- orthorhombic In₂AlSbAs₂ [Imm2]: WC bulk modulus B 55 GPa
- trigonal ScGe₂SbTe₅ [P3m1]: rev-vdW-DF2 hole effective mass (harmonic mean over directions) 0.128 m_0
- zinc-blende CdTe [F-43m], +2.4% biaxial strain in the (001) plane: DFT (PBE) mass density 5.413 g/cm3, mean nearest-neighbour distance 2.883 Å, smallest first-neighbour distance of cadmium 2.883 Å, d_max from Cd to its first coordination shell 2.883 Å, out-of-plane strain normal to (001) -3.168 %; vs experimental value: unstrained CdTe (cubic, F-43m): density = 5.86 g/cm³
- InGaAlP3 [Imm2]: DFT-LDA frequency of the lowest Γ-point optical mode (negative values denote imaginary frequencies) 76.95 1/cm
- rock-salt SnAs [Fm-3m]: optB86b-vdW calculated energy gap 0.00 eV
- orthorhombic HfTiO₄ (hafnium titanate) [Pmmm], +1.5% strain along the [010] axis, no transverse cell relaxation: DFT (PBE) hole effective mass (harmonic mean over directions) 2.497 m_0, strain energy per atom 3.151 meV atom⁻¹, uniaxial tensile stress (negative in compression) 6.041 GPa
- hcp ruthenium [P6₃/mmc], at p = 4 GPa: DFT (PBEsol) (remark: without LO-TO splitting) ω_max(Γ) 275 1/cm
- orthorhombic PAsO₄ [Pnma]: r2SCAN+rVV10 hole effective mass (harmonic mean over directions) 3.529 m_0